Simulation summary

| compound | case | functional | remark | initial-state O 1s binding-energy shift (relative to its element's mean in the defect-free film) [eV] | initial-state O 1s binding-energy shift (relative to the same atom without the defect) [eV] |
|---|---|---|---|---|---|
| low-density a-InGaZnO₄ (ρ = 5.24 g/cm³) | O atom (neighbours Zn at 1.92 Å (which has 3 O), Zn at 1.94 Å (4 O), In at 2.08 Å (5 O); 2.77 Å from the defect) at interstitial H (charge -1; as H on metal; nearest metals Zn at 1.8 Å, In at 1.9 Å, In at 2.8 Å, Ga at 2.8 Å and In at 3.1 Å) | r2SCAN | not checked against measurements; a learned potential made the glass; usually not the lowest form at this charge; without the cell's charged background, about 0.2 eV higher per unit of positive charge; with the core hole its sign may differ | -0.52 | -0.88 |